Computed values

Compound & Case & Method & Remark & Work function difference (coated minus uncoated) [eV] \\
\hline
clean Cu(100) single-crystal surface & ordered monolayer of the thiol C11H24OS (R-SH → RS* + ½ H2, R = 11-hydroxyundecyl), molecular coverage 4.51 nm⁻², 2 per periodic cell & BEEF-vdW on rev-vdW-DF2 geometries & this kind of calculation missed its lab check; without the metal adatoms that real thiolates bind; such changes were mostly too negative & -1.71 \\